When TaNbAs2 (space group Imm2) (+1% biaxial strain in the (001) plane) is calculated with r2SCAN, the first-shell Nb bond distance (max.) is 2.641 angstrom and the strain perpendicular to the (001) plane is -0.908 %.

When SiPdGe (space group P31m) is calculated with PBE, the crystallographic density Dx is 6.831 g cm⁻³, the ⟨dNN⟩ is 2.499 angstrom, the lattice parameter along the a axis is 6.430 angstrom, the cell length c is 4.218 angstrom and the average of the 11 shortest interatomic distances from the Si site is 2.903 angstrom.